crystal & space group & functional & isotropic shear modulus μ (Hill approximation) [GPa] & isotropic Young's modulus in the Voigt–Reuss–Hill (VRH) scheme [GPa] & elastic stiffness constant C$_{11}$ [GPa] & elastic stiffness constant C$_{12}$ [GPa] & elastic stiffness constant C$_{44}$ [GPa] & maximum zone-centre vibrational frequency of the computational cell [cm-1] \\
\hline
zinc-blende MgSe & F-43m & PET-OMAD-S (machine-learned potential) & 11.07 & 30.66 & 52.20 & 40.24 & 16.71 & 301.3 \\